Calculated properties

With PBEsol, we obtain for wurtzite MgS (biaxially strained by -0.8% in the (0001) plane) an energy relative to the unstrained cell of 0.796 meV/atom and a mean in-plane stress, positive in tension of -0.709 GPa.